crystal  symmetry  case  theory  remark  result
a-InGaZnO₄ model prepared by cooling at 3 K/ps  -  Zn atom (bonded to 4 O; 3.26 Å from the defect) at interstitial H (charge -1; as a hydroxyl; nearest metals Zn at 2.5 Å, Zn at 2.6 Å, Ga at 2.7 Å, Zn at 2.8 Å and Ga at 3.2 Å)  HSE06 on r2SCAN geometries  such values missed their lab check; a learned potential made the glass; metals trap two of the electrons, and in HSE06 such forms are almost never as stable as charge +1; includes a lasting rearrangement of the glass  ⁶⁷Zn quadrupolar coupling constant C_Q 26.8 MHz
HfO2  Pca21  interstitial H next to interstitial O, charge 0, spin 1/2, about C1 symmetry, nucleus: Hf with 7 O at 2.09 to 2.21 Å, 3.6 Å from the atom with the most spin  r2SCAN on HSE06 geometries  this charge is never the stable one; the electron may be partly the host's own  Voronoi spin population of the atom 0.002 electrons
the reaction CHNH* → HCN* + H* on Si-terminated Mo3Si(110)  -  -  harmonic transition-state theory on r2SCAN+rVV10//rev-vdW-DF2  the same calculation in rev-vdW-DF2 missed its lab check on barriers  log₁₀ of the forward rate constant k_f (s⁻¹) at 200 °C -1.1; log₁₀ of the forward rate constant k_f (s⁻¹) at 300 °C 1.5; log₁₀ of the forward rate constant k_f (s⁻¹) at 400 °C 3.3; log10 of the reverse rate coefficient in s⁻¹ per surface site at 300 °C, for unit coverages of the reacting species 3.9
H-terminated Si(110)  -  reaction GeH3(g) + H* → GeH4(g) (abstraction by a radical) at a surface Si atom, 1.25 nm² cell  r2SCAN+rVV10  -  ZPE correction to the adsorption energy of the unreacted adsorbed state 0.02 eV; ZPE correction to the reaction energy, separated reactants → separated products 0.05 eV
ZrO₂ (polar orthorhombic Pca2₁) doped with Mg on 3.12% of the cation sublattice and charge-balanced by vacancies on 1.56% of O sites  -  (001) film at +2% biaxial strain, one quasi-random Zr31MgO63 cell, uniform polarization reversal through the tetragonal structure  r²SCAN  not checked against measurements; the tetragonal structure is no minimum here, so the path may pass by others  reaction energy of polarization switching, E_final − E_initial, without dopant rearrangement 7.9 meV per formula unit; ½ΔP on switching, c-axis component 38.8 μC cm⁻²
Hf(NMe2)4 adsorbed on bare CoSi2(111), ending in a Si-Co-Si trilayer  -  coverage 0.91 per nm², intact  vdW-DF2  not checked against measurements  energy of adsorption, negative when adsorption is favorable -1.29 eV
polar o-phase (Pca21) Hf₀.₅Zr₀.₅O₂ (100) film with 2 layers of metal ions and vacuum on both sides  -  polar axis c, Hf and Zr in alternate planes, in-plane lattice relaxed, with areas as cut, bare, faces named by its polarization as cut  PBEsol on r2SCAN+rVV10 geometries  not checked against measurements  bulk energy of the parent phase with respect to monoclinic P21/c bulk 55.2 meV per cation
amorphous Al₂O₃ with 7.2 OH/nm²  -  reaction [C5H7O2]* + Mo(C6H6)2 → [C5H7O2]Mo(C6H6)* + C6H6 at a full inhibitor layer of acetylacetone (enol) (bound by Hacac + OH* → C5H7O2* + H2O; 3.6 per nm²), less one molecule per cell,, 1.11 nm² cell  rev-vdW-DF2//r2SCAN+rVV10  not checked against measurements; a lower path may exist; a structure isn't fully relaxed; an unconfirmed saddle; one patch of a glass that a learned potential made; the slab has a lower form  ΔE‡ relative to the separated reactants 1.86 eV
CH₃CCH₂ on the Si-terminated C49-TiSi₂(021) surface (a < c < b)  -  -  optB88-vdW//rev-vdW-DF2  the same calculation in rev-vdW-DF2 missed its lab check  formation energy referenced to gas-phase CH₄ and H₂ 2.22 eV
LaF₃ (0001)  -  reaction La(HCOO)2* + F* + HCOOH(g) → La(HCOO)3* + HF(g) at a top La atom (originally bonded to 9 F), 1.33 nm² cell  HSE06-D3(BJ)//r2SCAN+rVV10  not checked against measurements  reaction energy ΔE for taking up the ligand -0.07 eV
splitting of a free WOCl₄ molecule into neutral WOCl₃ and Cl fragments  -  -  B2GP-PLYP-D3(BJ)//ωB97X-D3(BJ)  not checked against measurements  bond dissociation energy at 0 K 3.03 eV
gas-phase reaction Si(SiH₃)₃⁻ → Si(SiH₃)₂⁻ + SiH₃  -  -  ωB97M-V//ωB97X-D3(BJ)  not checked against measurements  E_diss at 0 K 3.13 eV
amorphous multicomponent oxide with In, Ga and Zn cations in a mole ratio of 4:2:3  -  O atom (bonded to 3 In; 3.98 Å from the defect) at interstitial H (charge -1; as H on metal; nearest metals Zn at 1.8 Å, In at 1.9 Å, Zn at 3.0 Å, Zn at 3.1 Å and In at 3.2 Å)  r²SCAN  not checked against measurements; a learned potential made the glass; usually not the lowest form at this charge; without the cell's charged background, about 0.2 eV higher per unit of positive charge; with the core hole its sign may differ  initial-state oxygen 1s core-electron binding energy minus its mean value in the film without defects -0.44 eV; initial-state chemical shift of the O 1s XPS binding energy from the same atom's defect-free value -0.25 eV
gas-phase ion-pair formation e⁻ + SiF(OMe) → Si(OMe)⁺ + F⁻ + e⁻  -  -  r2SCAN-D4//ωB97X-D3(BJ)  not checked against measurements  0 K thermochemical limit for the reaction 9.50 eV
amorphous In-Ga oxide (In:Ga = 1:5)  -  O atom (bonded to 3 Ga at 1.81 to 1.97 Å), defect-free, quenched sample 1  LAK on r2SCAN geometries  such values missed their lab check; a learned potential made the glass  NQCC C_Q for ¹⁷O 4.94 MHz
MoCl₄(ads) → MoCl₃(ads) + Cl(ads) on Mo(110) at a H precoverage of 10.7 nm⁻²  -  1.12 nm² cell  optB88-vdW//rev-vdW-DF2  the same calculation in rev-vdW-DF2 missed its lab check on clean surfaces' barriers; it may split as it lands  intrinsic activation energy of the surface step, from the adsorbed reactant 0.27 eV